Calculated properties

compound; space group; case; functional; remark; result; measured
WMo3SSe7; -; freestanding sheet, -2% biaxial strain in its plane; GGA-PBE; doubtful; ionization energy 5.31 eV; -
Ag4I3Cl; Pm-3m, #221; -; DFT-LDA; doubtful; "longitudinal speed of sound in a polycrystal 3.281 km/s; transverse speed of sound in a polycrystal 1.419 km/s; elastic Debye temperature 164.8 K"; -
theta-Al2O3; -; +3% shear strain between [010] and [100]; DFT-LDA; -; "energy relative to the unstrained cell 3.172 meV/atom; shear stress 3.657 GPa"; -
Ta2SSe3; R3m, #160; -; PBE+D3(BJ); -; volume 20.6 Å³/atom; -
Ba4BiAsSb2O12; I4/mmm, #139; -; GGA-PBEsol; -; "lattice constant a 5.904 Å; lattice constant c 16.90 Å; density 7.152 g/cm³; mean distance to the nearest neighbour 2.184 Å; shortest distance from Ba to its first shell of neighbours 2.944 Å; longest distance from Ba to its first shell of neighbours 3.003 Å"; -
TaGe2; I4/mmm; at 9 GPa; GGA-PBEsol; -; "lattice constant a 2.759 Å; lattice constant c 12.85 Å; density 11.08 g/cm³; mean distance to the nearest neighbour 2.759 Å; mean distance from the Ge site to its 12 nearest neighbours 2.879 Å"; TaGe2 (CrSi2 type, P6222) at ambient pressure: density 11.392 g/cm³ (X-ray density)
Sc3GaO6; R3, #146; -; PET-OMat-S (machine-learned potential); -; volume 11.5 Å³/atom; -
Mo3ReS8; Imm2, #44; -2% biaxial strain in the (010) plane; r2SCAN+D3(BJ); -; "density of states within about 0.4 eV of the Fermi level 0.223 states/eV per atom; energy relative to the unstrained cell 10.80 meV/atom; mean in-plane stress, positive in tension -4.933 GPa"; -